Simulation summary

Compound	Case	Functional	Remark	Core-level Zn 2p binding-energy shift (relative to its element's mean in the defect-free film) [eV]
indium zinc oxide (amorphous, 1 In per 2 Zn)	Zn atom (with a share of the trapped electrons; neighbours O at 1.94, 2.03 and 2.03 Å; nearest metal Zn at 2.47 Å; 1.72 Å from the defect) at an O vacancy (charge 0; the missing O was bonded to 5 Zn; nearest metals Zn at 1.7 Å, Zn at 1.8 Å, Zn at 2.0 Å, Zn at 2.1 Å and Zn at 2.5 Å)	r²SCAN ΔSCF	not checked against measurements; a learned potential made the glass; it may ionize in a larger cell	-0.10